| Compound | Space group | System | Method | Remark | Result |
|---|---|---|---|---|---|
| substrate-free TiO$_2$ film (tetragonal rutile, P42/mnm) with (100) orientation and 6 layers of cations | - | 2×2, N-substituted faces, 1 × (2 N in place of 3 O) on each side per 54 Å² cell | one-shot HSE06 on r2SCAN+rVV10 orbitals and geometries | not checked against measurements | E$_{surf}$ (mean of both faces, relative to the crystal and free NH3 and H2O at 0 K) 2.04 J m⁻²; reaction energy per 3 O replaced by 2 N in the bare film, consuming NH$_3$ and releasing H$_2$O (negative if favorable) 4.346 eV; ionization potential change ΔI compared with the bare slab (bulk valence band top to vacuum level, both faces averaged) -0.31 eV |
| amorphous In-Ga oxide (In:Ga = 1:2) | - | O atom (of a hydroxyl; neighbours Ga at 1.87 Å (which has 4 O), In at 2.17 Å (6 O); H at 1.016 Å; 1.02 Å from the defect) at interstitial H (charge +1; as a hydroxyl; nearest metals Ga at 2.3 Å, In at 2.5 Å, Ga at 2.7 Å, Ga at 2.8 Å and In at 3.1 Å), 1 eV broadening, energy scale calibrated to ZnO's measured peak | r2SCAN with a full core hole | such values missed their lab check; a learned potential made the glass | oxygen K-edge XAS onset (0.25 Mb cross-section threshold) 533.64 eV; spectral centroid E$_c$ of the oxygen K-edge absorption in the range 528 to 548 eV 539.47 eV; X-ray absorption peak energy E$_p$ (O K edge, 1st of 2 peaks) 535.1 eV; O K-edge photoabsorption peak location (no. 2 of 2) 539.9 eV |
| Ag | Fm-3m, No. 225 | Ir on a lattice site (Ir$_{Ag}$) | PBEsol on r2SCAN geometries | not checked against measurements | solution energy of Ir relative to bulk Ir 1.26 eV |
| 4H-SiC | - | N–Si defect pair (N$_{C}$–Si$_{C}$), 4H polytype, charge 0, spin 1/2, on the hexagonal site of C and the quasi-cubic site of C, about Cs symmetry, nucleus: Si with 4 C at 1.88 Å, 4.92 Å from the atom with the most spin | DD-PBE0 on HSE06 geometries | this charge is never the stable one; the isotropic part lacks core polarization | ²⁹Si a$_{iso}$ -37.2 MHz; anisotropic part b of the silicon-29 hyperfine interaction (where A∥ = a + 2b) -0.02 MHz |